cesium chloride CsCl3 [R-3m] by r²SCAN → average electronic part of the relative permittivity 3.153, zero-frequency electronic refractive index (directional average) 1.776, birefringence Δn (ne − no) 0.617